DFT results

According to LAK on r2SCAN geometries, an O atom (bonded to 2 In and 2 Zn; 2.81 Å from the defect) at two interstitial H from a split H2 (charge 0; as one H on metal and a hydroxyl; the metals nearest to either H are Zn at 1.7 Å, In at 2.1 Å, In at 2.6 Å, In at 2.8 Å and In at 2.9 Å) in amorphous In-Zn-O with In:Zn = 2:1 (remark: such values missed their lab check; a learned potential made the glass) has a ¹⁷O quadrupole coupling constant (C_Q) of 2.57 MHz.

At the HSE06 on r2SCAN geometries level, an O atom (bonded to 2 In and 2 Ga at 1.87 to 2.36 Å) in amorphous In-Ga-O with In:Ga = 1:2 (quenched structure 7, no defects) (remark: such values missed their lab check; a learned potential made the glass) shows a ¹⁷O quadrupole coupling constant (C_Q) of 2.44 MHz.

At the r2SCAN+rVV10 level, tetragonal (P42/nmc) ZrO2 with Al on 12.5% of the cation sites and compensating vacancies on 3.12% of the O sites (clamped to the polar phase's (111) plane at 0% biaxial strain, in its own lowest orientation, one quasi-random Zr28Al4O62 cell) (remark: the tetragonal cell is distorted, and is tetragonal only on average) shows an average effective coordination number of Al of 4.3, an average bond distance of Al to its bonded neighbors of 1.828 angstrom, an average effective coordination number of Zr of 6.5, an average bond distance of Zr to its bonded neighbors of 2.145 angstrom, an average effective coordination number of O of 3.1 and an average bond distance of O to its bonded neighbors of 2.088 angstrom.

At the HSE06 ΔSCF on r2SCAN+rVV10 geometries level, a Cl atom (in Cl3Si; bonded to Si, and to Al of the surface; Cl-Si 2.24 Å, Cl-surface Al 2.34 Å) of the adsorbed product of the step Si2Cl6 → SiCl3* + SiCl3* (SiCl3 = trichlorosilyl) on clean AlN(10-10) slab (adsorbed at an areal density of 1.08/nm²) (remark: not checked against measurements; the product may have lower forms) shows a chemical shift ΔE_b of the chlorine 2p3/2 binding energy relative to chlorine bonded to silicon in Si2Cl6 vapour of -1.73 eV.